DFT results

PBEsol+SOC run on Au6Mn2Pd3 (C2/m, #12), (001) slab, 9.8 Å thick film finished: E_vac − EF = 5.00 eV